Formula; Symmetry; System; Method; Tensile surface stress averaged over directions [N/m]
Fe3Pd4 (001) surface; C2/m; terminated by Pd over Pd and Fe; r²SCAN; 1.5
SrPtIn (101) surface; Pnma; terminated by SrPt over Sr; r²SCAN; 0.8
Ca2Nb2O7; Cmc21; (010) surface, ending in O over Ca and O; r²SCAN; 0.1
Li3Ba2NbN4 (10-1) surface; C2/c; terminated by Ba over N; r²SCAN; 2.0
CuRhSnS4; Imma; (011) surface, ending in half a plane of Sn over Cu; r²SCAN; 0.2
SrFe2P2; I4/mmm; (101) surface, ending in P over Fe; r²SCAN; 0.0
double perovskite Ca2FeReO6 (010) surface; -; terminated by a half layer of O over a half layer of O, Ca, O, FeRe, O, Ca, 2 O, 2 O and Ca; r²SCAN; 0.1
Li13Sn5; P-3m1; (10-10) surface, ending in Li4Sn2 over Li5Sn; r²SCAN; -0.4
BaLa2PdO5 (100) surface; P4/mbm; terminated by La over 2 O; r²SCAN; 0.2
CuPt-ordered InGaAs2; R3m; (11-20) surface, ending in InGaAs2 over InGaAs2; r2SCAN+rVV10; 0.8
Bi2InS4Cl (001) surface; C2/m; terminated by a half layer of Cl over S; r2SCAN+rVV10; 0.1
alpha-TiO (001) surface; C2/m; terminated by a half layer of O over TiO; r²SCAN; 0.7